Simulation summary

Q: What does HSE give for a Si dangling bond (backed by three Si, a centre of the Pb family) near the interface of (110) silicon with a SiO2 overlayer (1.0 Å into the Si from interface 1) (remark: one site in one model; this method failed its lab check)?
A: The vertical level above valence band of Si (charge 0 to -1) is 1.30 eV, the relaxation energy after the vertical transition (charge 0 to -1) is 0.37 eV, the vertical level above valence band of Si (charge -1 to 0) is 0.48 eV, the relaxation energy after the vertical transition (charge -1 to 0) is 0.44 eV and the mass-weighted displacement ΔQ between the charge states (0/-1) is 2.9 amu^½ Å.